gas-phase DEA pathway from MgCl(OH) to the fragment anion OH⁻ and its neutral counterpart MgCl by PBE0-D3(BJ)//ωB97X-D3(BJ) (remark: not checked against measurements) → 0 K thermochemical threshold energy 2.79 eV
amorphous Al2O3 with 7.2 OH per nm², surface Al atom (bonded to 5 O, and to O of the adsorbate; 1.9 Å below the adsorbate-free surface's top heavy atom) beside intact adsorbed HCOOH, coverage 0.90 per nm² by HSE06 ΔSCF on r²SCAN+rVV10 geometries (remark: one small patch, and a learned potential made the glass; the surface is metastable, as it has a lower form; its calibration, in a metal, may not carry over; at best metastable, as a reacted form is lower) → Al 2p3/2 BE (vs. E_vac of the adsorbate-free surface, one-point calibration to experiment) 80.08 eV
amorphous multicomponent oxide with In, Ga and Zn cations in a mole ratio of 2:1:1, In atom (bonded to 6 O; 3.43 Å from the defect) at an O vacancy holding two H (charge 0; as two H on metals; the missing O was bonded to 1 In, 1 Ga and 2 Zn; nearest metals In at 1.9 Å, Ga at 2.0 Å, Zn at 2.1 Å, Zn at 2.2 Å and Zn at 3.6 Å) by r²SCAN (remark: such values missed their lab check, which had only other elements; a learned potential made the glass) → C_Q (e²qQ/h) of ¹¹⁵In -145 MHz, quadrupolar asymmetry 0.70
Ru self-diffusion along the coincidence interface of Ru(0001) with TiN(001), matched at 16:11 surface cells, rotated by 4.3°, TiN strained by 3.1% and -0.2% by RPBE (remark: the same calculation in r2SCAN missed its lab check; an idealized interface) → activation energy for diffusion along [21̄1̄0] (including any defect formation energy) 2.34 eV, activation energy for diffusion along [011̄0] (including any defect formation energy) 2.34 eV, activation energy in the easiest direction minus the bulk value -2.57 eV
bare Si(100) in the p(2×2) buckled-dimer reconstruction, intact adsorbed GaMe3, coverage 0.85 per nm² by r²SCAN on r²SCAN+rVV10 geometries (remark: at best metastable, as a reacted form is lower) → adsorbate-induced vacuum level shift relative to the adsorbate-free surface 0.37 eV
a free-standing (110) film of 8 cation layers cut from polar orthorhombic (Pca21) ZrO2, polar axis c, with 3 × (O replaced by NH) on each face per 37 Å² cell by r²SCAN+rVV10 (remark: not checked against measurements; sensitive to the arrangement of H) → expansion (+) or contraction (−) of the 7–8 cation layer spacing relative to bulk (numbering starts at the face with the higher vacuum level) -2.8 %
amorphous multicomponent oxide with In, Ga and Zn cations in a mole ratio of 1:1:2, O atom (of a hydroxyl; neighbours Zn at 1.96 Å (which has 3 O), Zn at 1.96 Å (4 O), In at 2.44 Å (6 O); H at 0.997 Å; 1.0 Å from the defect) at an O vacancy holding two H (charge +2; as one H on metal and a hydroxyl; the missing O was bonded to 1 In and 3 Zn; nearest metals Zn at 2.0 Å, Zn at 2.0 Å, In at 2.1 Å, Zn at 2.4 Å and Zn at 3.6 Å) by HSE06 ΔSCF on r²SCAN geometries (remark: a learned potential made the glass; without the cell's charged background, about 0.2 eV higher per unit of positive charge) → ΔEB(O 1s) with respect to the pristine-film O average 1.96 eV
free pair of neutral oxygen and tellurium atoms, lowest electronic state found, classical scattering by the repulsive part of the potential, Te striking O at rest, by laboratory energy by scalar-relativistic r²SCAN (remark: not checked against measurements) → nuclear stopping cross section per target atom at a projectile energy of 898 eV 559 eV Å², nuclear stopping cross section per target atom at a projectile energy of 2693 eV 999 eV Å², nuclear stopping cross section per target atom at a projectile energy of 8975 eV 1620 eV Å², nuclear stopping cross section per target atom at a projectile energy of 26926 eV 2220 eV Å²